Calculated properties

Q: What does SCAN give for InNaGeO$_4$ in I$\bar{4}$ (remark: doubtful: it includes the strain energy of another functional's geometry)?
A: The formation energy is -1.77 eV per atom.

Task: estimate the WC result for MgHgS2 in C2/m (remark: doubtful: it includes the strain energy of another functional's geometry).
Answer: formation energy -0.78 eV per atom

Task: estimate the DFT (PBEsol) result for Sn$_2$Ge$_3$Si$_3$ in Cm.
Answer: formation energy 0.07 eV per atom

Q: What does TM give for KPSSe2 in Immm?
A: The formation energy is -0.60 eV per atom.

Q: What does DFT (r2SCAN) give for CdGePSb in I2$_1$2$_1$2$_1$?
A: The formation energy is -0.04 eV per atom.

Q: What does PET-OMat-S (machine-learned potential) give for CuMo in Amm2?
A: The formation energy is 0.28 eV per atom.

Q: What does DFT (LDA) give for RbScC2O6 in R-3?
A: The formation energy is -2.37 eV per atom.

Q: What does PBEsol+D3 give for BaSrF$_4$ in R$\bar{3}$m?
A: The formation energy is -4.16 eV per atom.

When Sc2O2S (hexagonal, P63/mmc) is measured, the formation enthalpy is -1828 kJ/mol (298 K).
Q: What does DFT (r2SCAN) give for scandium oxysulfide (Sc$_2$O$_2$S) in C2/c?
A: The formation energy is -3.29 eV per atom.

Q: What does DFT (PBEsol) give for Bi$_4$Zr$_4$ZnMg$_3$ in I4mm?
A: The formation energy is -0.38 eV per atom.

Q: What does PET-OMat-S (machine-learned potential) give for PtW$_5$ in Cmmm?
A: The formation energy is 0.09 eV per atom.

Task: estimate the r2SCAN+D3(BJ) result for LaKGe$_2$O$_6$ in Imm2.
Answer: formation energy -2.35 eV per atom

Experiment gives CdSiP2 (I-42d) a formation enthalpy of -108.8 kJ/mol.
Task: estimate the hybrid DFT (HSE06) result for cadmium silicon phosphide chalcopyrite.
Answer: formation energy -0.28 eV per atom

Q: What does rev-vdW-DF2 give for AuSeH in P-1?
A: The formation energy is 0.02 eV per atom.

Q: What does DFT (PBEsol) give for CdZn$_3$MgTe$_5$ in P1?
A: The formation energy is -0.47 eV per atom.

Q: What does DFT (r2SCAN) give for MgCrO2 in P4/mmm (remark: not the ground state)?
A: The formation energy is -2.26 eV per atom.

Task: estimate the DFT (PBEsol) result for AgIn$_4$LaS$_8$ in R3m.
Answer: formation energy -0.78 eV per atom

Task: estimate the LAK result for Pb4SnS3Te2 in Imm2 (remark: doubtful: it includes the strain energy of another functional's geometry).
Answer: formation energy -0.50 eV per atom

Q: What does OFR2 give for BaAuSn in P63/mmc?
A: The formation energy is -0.73 eV per atom.

Task: estimate the DFT (LDA) result for LaRh2B2O in I4/mmm (remark: doubtful: it includes the strain energy of another functional's geometry).
Answer: formation energy -1.33 eV per atom

Q: What does DFT (r2SCAN) give for AgZn$_3$Mg$_2$Sr$_2$Si$_4$ in Cm (remark: doubtful: it includes the strain energy of another functional's geometry)?
A: The formation energy is -0.27 eV per atom.

Q: What does hybrid DFT (HSE06) give for LiSb3O4Cl2 in Amm2?
A: The formation energy is -1.35 eV per atom.

Q: What does hybrid DFT (HSE06) give for Sr2Zn4AlInSi2 in C2?
A: The formation energy is -0.31 eV per atom.

Q: What does PET-OMat-S (machine-learned potential) give for ZnCd$_3$MgTe$_5$ in R3m?
A: The formation energy is -0.54 eV per atom.